[VASP (PBEsol with hybrid band edges)] 10^20.1 cm⁻³ Na-doped SnS from growth at 420 °C and anion share 1 (remark: in holes, at the solubility limit): log₁₀ of the upper limit on doping in cm⁻³ = 20.05